Calculated properties

Within PBE, monoclinic Eu2O(OH)Cl (No. 12) is found to have a net spin moment of 2.33 Bohr magnetons per atom.